Crystal & Method & Calculated band gap [eV] & experiment \\
\hline
CuAu-ordered In$_{0.5}$Ga$_{0.5}$P & DFT (PBEsol) & 0.9 & In0.5Ga0.5P (alloy, F-43m): band gap 1.98 eV \\